Simulation summary

crystal, system, theory, remark, result
"Si(CH₃)₃-OSiH₃ + H2O reaction (aqueous, NH₃-assisted, Si-O cleavage, low-k OSG cluster model)", "3 extra explicit H2O, [etchant] = 1 M, direct route, no adduct", LC-ωPBE-D3(BJ)/SMD//B3LYP-D4, this method missed its lab check; the change with temperature is unreliable, "log₁₀(k_TST/s⁻¹) per bond (80 °C, [etchant] = 1 M) -2.6"
the aqueous cleavage of the Zr-O bond of Zr(OH)3-OSi(OH)3 (a cluster model of a silicate of Zr) by HF with H3O⁺, "3 further explicit waters, etchant at 1 mol/L, its parts already together, a path on which the metal first binds the new group", PBE0-D3(BJ)/SMD//B3LYP-D4, "this method missed its lab check; the change with temperature is unreliable; the metal has fewer neighbors than in many solids, so may react far more easily than its film; the metal may hold too few waters; ωB97M-V's barriers on metals are below measured ones; forms with a further bridge, which can be much lower, were left out", lg(k/s⁻¹) per bond from Eyring theory at 80 °C and c(preassociated etchant) = 1 mol/L 4.2
the aqueous cleavage of the Si-O bond of Si(OH)3-OSi(OH)3 (a cluster model of SiO2) by acid hydrolysis with H3O⁺, "1 further explicit water, etchant at 1 mol/L, associative path", DLPNO-CCSD(T)/CBS//B3LYP-D4 plus ωB97M-V/SMD solvation, "this method missed its lab check; the change with temperature is unreliable; with so few waters the separated reactants lie too high, so the etchant seems too reactive", "log₁₀(k_TST/s⁻¹) per bond (80 °C, [etchant] = 1 M) -1.3; log₁₀(k_TST/s⁻¹) per bond (160 °C, [etchant] = 1 M) -0.1"
HF-assisted Si-O hydrolysis step in aqueous etching of SiO₂ (modeled by the Si(OH)₂F-OSi(OH)₃ cluster), "plus 3 explicit H2O, etchant conc. 1 M, proceeding associatively", LC-ωPBE-D3(BJ)/SMD//B3LYP-D4, this method missed its lab check; the change with temperature is unreliable, "log₁₀(k_TST/s⁻¹) per bond (80 °C, [etchant] = 1 M) -0.5"
the aqueous cleavage of the Ge-H bond of GeH(GeH3)2-H (a cluster model of germanium) by water (helped by ethylenediamine), "3 further explicit waters, etchant at 1 mol/L, associative path", ωB97M-V/C-PCM//B3LYP-D4, "this method missed its lab check; the change with temperature is unreliable; rough, as its top isn't a saddle; ωB97M-V's barriers for Ge and SiGe are far above those from measured etch rates", "log₁₀(k_TST/s⁻¹) per bond (80 °C, [etchant] = 1 M) -12.6"
the aqueous cleavage of the Si-H bond of Si(OSiH3)3-H (a cluster model of silicon's native oxide) by acid hydrolysis with H3O⁺, "3 further explicit waters, etchant at 1 mol/L, associative path", r2SCAN-D4/SMD//B3LYP-D4, "this method missed its lab check; the change with temperature is unreliable; probably too high, as the hydronium must stay beside the bond", "log₁₀(k_TST/s⁻¹) per bond (80 °C, [etchant] = 1 M) -6.6; log₁₀(k_TST/s⁻¹) per bond (160 °C, [etchant] = 1 M) -5.1"
aqueous Si-N bond scission in Si(NHSiH₃)₃-NH₂ (a cluster representing silicon nitride) by HF in the presence of H₃O⁺, "3 additional explicit water molecules, 1 M preassociated etchant, associative pathway", ωB97M-V/C-PCM//B3LYP-D4, this method missed its lab check; the change with temperature is unreliable; ωB97M-V's Si-N barriers are far below those from measured etch rates, lg(k/s⁻¹) per bond from Eyring theory at 80 °C and c(preassociated etchant) = 1 mol/L 7.7
the aqueous cleavage of the Si-N bond of Si(OPO(OH)2)(OH)2-NHSiH3 (a cluster model of nitride in phosphoric acid) by OH⁻, "3 further explicit waters, etchant at 1 mol/L, associative path", PBE0-D3(BJ)/SMD//B3LYP-D4, this method missed its lab check; the change with temperature is unreliable; ωB97M-V's Si-N barriers are far below those from measured etch rates, "log₁₀(k_TST/s⁻¹) per bond (80 °C, [etchant] = 1 M) 3.6"
HO₂⁻-induced Hf–O scission in Hf(OH)₃-OHf(OH)₃ (a cluster mimicking HfO₂) in aqueous medium via a pathway that preserves the reagent's O–O bond, "with 3 extra explicit water molecules and 1 M etchant, route where the new group first attaches to the metal", ωB97M-V/C-PCM//B3LYP-D4, "this method missed its lab check; the change with temperature is unreliable; the metal has fewer neighbors than in many solids, so may react far more easily than its film; the metal may hold too few waters; ωB97M-V's barriers on metals are below measured ones; forms with a further bridge, which can be much lower, were left out", "log₁₀(k_TST/s⁻¹) per bond (80 °C, [etchant] = 1 M) 2.8"
aqueous cleavage of the Si-O bond of Si(CH2NH2)(OH)2-OSiH3 (a cluster model of a low-k film or a silane's monolayer) by HF with H3O⁺, "3 additional explicit water molecules, 1 M preassociated etchant, associative pathway", ωB97M-V/C-PCM//B3LYP-D4, this method missed its lab check; the change with temperature is unreliable, lg(k/s⁻¹) per bond from Eyring theory at 80 °C and c(preassociated etchant) = 1 mol/L 8.9
aqueous cleavage of the Si-Ge bond of Si(OSiH3)(GeH3)2-GeH3 (a cluster model of SiGe under its native oxide) by F⁻, "plus 3 explicit H2O, etchant conc. 1 M, proceeding associatively", PBE0-D3(BJ)/SMD//B3LYP-D4, this method missed its lab check; the change with temperature is unreliable; ωB97M-V's barriers for Ge and SiGe are far above those from measured etch rates, "log₁₀(k_TST/s⁻¹) per bond (80 °C, [etchant] = 1 M) 0.3"
oxidation of the Ge–H bond in the germanium cluster model GeH(GeH₃)₂-H by HO₂⁻ in water, "1 further explicit water, etchant at 1 mol/L, one-step oxidation", PBE0-D3(BJ)/SMD//B3LYP-D4, "this method missed its lab check; the change with temperature is unreliable; with so few waters the separated reactants lie too high, so the etchant seems too reactive; ωB97M-V's barriers for Ge and SiGe are far above those from measured etch rates", "log₁₀(k_TST/s⁻¹) per bond (80 °C, [etchant] = 1 M) -4.2"
aqueous oxidation of the Si-Si bond of Si(SiH3)(SnH3)(OH)-SiH3 (a cluster model of SiGeSn) by peracetic acid, "stepwise oxidation mechanism, 3 additional explicit waters, etchant concentration 1 mol/L", LC-ωPBE-D3(BJ)/SMD//B3LYP-D4, this method missed its lab check; the change with temperature is unreliable, "log₁₀(k_TST/s⁻¹) per bond (80 °C, [etchant] = 1 M) -4.5"
"Si nitride Si-N bond cleavage by HF₂⁻ (Si(OH)F₂-NHSiH₃ cluster, aqueous phase)", "plus 3 explicit H2O, etchant conc. 1 M, proceeding associatively", PBE0-D3(BJ)/SMD//B3LYP-D4, this method missed its lab check; the change with temperature is unreliable; ωB97M-V's Si-N barriers are far below those from measured etch rates, "log₁₀(k_TST/s⁻¹) per bond (80 °C, [etchant] = 1 M) 7.4"
the aqueous cleavage of the Si-Si bond of Si(SiH3)2(OH)-SiH3 (a cluster model of silicon) by HCl, "3 further explicit waters, etchant at 1 mol/L, its parts already together, direct path with no adduct", LC-ωPBE-D3(BJ)/SMD//B3LYP-D4, this method missed its lab check; the change with temperature is unreliable, lg(k/s⁻¹) per bond from Eyring theory at 80 °C and c(preassociated etchant) = 1 mol/L -8.0
aqueous Ge-O scission with F⁻ as the etching species (GeCl₂(OH)-OGeH₃ cluster for GeO₂), "plus 3 explicit H2O, etchant conc. 1 M, proceeding associatively", ωB97M-V/C-PCM//B3LYP-D4, this method missed its lab check; the change with temperature is unreliable, "log₁₀(k_TST/s⁻¹) per bond (80 °C, [etchant] = 1 M) 6.8"